1. theta-aluminum(III) oxide, Mg-H pair (Mg$_\text{Al}$–H$_\text{i}$), charge +1, spin 1/2, on the Al site with 6 O at a mean 1.93 Å, about C1 symmetry, nucleus: Al with 6 O at 1.87 to 1.98 Å, 1.98 Å from the atom with the most spin: PBEsol on HSE06 geometries (remark: HSE06, which gave the structure, may spread the hole too far) quadrupole coupling eQVzz/h of ²⁷Al 3.32 MHz, net spin on the atom (in its Voronoi cell) -0.004 electrons
2. wurtzite AlN (P63mc), Ga on Al's site next to Ti on Al's site, charge 0, spin 1/2, about C1 symmetry, nucleus: Al with 4 N at 1.88 to 1.90 Å, 3.03 Å from the atom with the most spin: r2SCAN on HSE06 geometries quadrupole coupling eQVzz/h of ²⁷Al -1.48 MHz, net spin on the atom (in its Voronoi cell) 0.005 electrons